Calculated properties

According to DFT (PBEsol), AlNi5 [#59] has a net spin moment of 0.19 μ_B/atom.
According to r2SCAN meta-GGA, a (0001) thin film of PdRh (~9 Å thick ({0001} of the parent hexagonal lattice), outermost Pd replaced by Ni) has a net spin moment of 1.04 μ_B/atom.